We ran r2SCAN on K2NaAgF6 [Fm-3m] (remark: doubtful: a missing or small moment may come from starting with too little spin, or none) and found that its formation energy is -2.28 eV/atom.